According to DFT-HSE06, Er<sub>2</sub>MoO<sub>5</sub> in P4<sub>2</sub>/m, #84 (remark: 4f levels left out) has a theoretical band gap of 1.44 eV.

At the r2SCAN+U level, ZrTi<sub>2</sub>O<sub>5</sub> in P2<sub>1</sub>/c, #14 shows a theoretical band gap of 1.18 eV.

According to DFT-r2SCAN, LiLa2TaO6 in P21/c has a theoretical band gap of 4.47 eV.

At the GW (G0W0 from r2SCAN) level, YAgS2 in R-3m shows a theoretical band gap of 3.32 eV.

According to DFT-r2SCAN, Ba<sub>2</sub>MnAlN<sub>3</sub> in P-1, #2 has a theoretical band gap of 0.62 eV.

At the rev-vdW-DF2 level, Cs<sub>3</sub>Sc<sub>3</sub>Ti<sub>2</sub>S<sub>10</sub> in Cm, #8 shows a theoretical band gap of 0.48 eV.

At the DFT-r2SCAN level, Ba<sub>6</sub>Ni<sub>3</sub>ScHfOsO<sub>18</sub> in R3m, #160 shows a theoretical band gap of 0.47 eV.

According to DFT-HSE06, AlN in Pa-3, #205 has a theoretical band gap of 3.56 eV. When AlN (phase not stated) is measured, the band gap is 6.2 eV (extrapolated to 0 K, Varshni fit).

According to DFT-r2SCAN, wurtzite ZnO in P63mc has a theoretical band gap of 1.24 eV. In the lab, it shows a band gap of 3.37 eV (wurtzite, bulk).

According to DFT-HSE06, (H<sub>3</sub>O)Ru<sub>3</sub>O<sub>6</sub>(SO<sub>4</sub>)<sub>2</sub> in R3m, #160 has a theoretical band gap of 0.00 eV.

At the DFT-r2SCAN level, Cu<sub>2</sub>ZnO<sub>4</sub> in Fd-3m, #227 shows a theoretical band gap of 0.34 eV.

According to r2SCAN+U, LiFe<sub>2</sub>(PO<sub>4</sub>)<sub>3</sub> in R-3, #148 has a theoretical band gap of 0.28 eV.

According to HSE06 with spin-orbit coupling, TlAuSe in Cmcm has a theoretical band gap of 0.80 eV.

At the DFT-HSE06 level, YSc<sub>3</sub>O<sub>6</sub> in R3, #146 shows a theoretical band gap of 6.16 eV.

At the DFT-HSE06 level, NaCdOF in P4/mmm, #123 shows a theoretical band gap of 1.58 eV.

At the DFT-HSE06 level, TlRuO3 in P-31c shows a theoretical band gap of 1.21 eV.